Calculations on an O atom (bonded to 2 Ga and 2 Zn at 1.93 to 2.01 Å) in amorphous gallium zinc oxide with an atomic Ga:Zn ratio of 2:1 (melt-quench model no. 4, without defects) with r2SCAN with semicore states (remark: such values missed their lab check; a learned potential made the glass) yield a quadrupole coupling C_Q of ¹⁷O of 2.67 MHz.

Calculations on silicon-site zirconium (ZrSi) in orthorhombic Si₂CN₄ (Aea2, #41) with G₀W₀@r2SCAN + r2SCAN relaxation energies (remark: less sure for a partly filled d or f shell; may be too deep; the carriers may be the host's own; a charge may not be stable; the host's gap may be too narrow; not converged with the cell's size; not checked against measurements) yield a transition level above valence band (0/-2) of 5.23 eV.

With DFT-r2SCAN, we obtain for an H atom (neighbours Zn at 1.53 Å (which has 2 O); nearest O at 2.53 and 2.85 Å) at an O vacancy holding one H (charge 0; as H on metal; the missing O was bonded to 1 Ga and 2 Zn; nearest metals Zn at 1.8 Å, Ga at 1.9 Å, Zn at 2.0 Å, Zn at 2.7 Å and Zn at 3.3 Å) in InGaZnO₄ with an amorphous structure (remark: not checked against measurements; a learned potential made the glass; it may ionize in a larger cell; this form is never the stable one in HSE06) an isotropic ¹H hyperfine coupling of 151 MHz, a principal ¹H hyperfine value (smallest in size) of 149 MHz, a principal ¹H hyperfine value (middle in size) of 150 MHz and a principal ¹H hyperfine value (largest in size) of 155 MHz.

Calculations on a Ga vacancy near the interface of HfO2 on GaN(0001) (4.2 Å into the GaN from interface 2, the N face, (000-1), of GaN against HfO2, at a site bonded to 4 N) with DFT-r2SCAN (remark: one site in one model; the defect moves or rebonds away from this site; includes a wider rearrangement of the stack; not converged with the cell's size; the same calculation in HSE06 missed its lab check) yield a transition level above valence band of GaN (+4/+3) of 0.00 eV.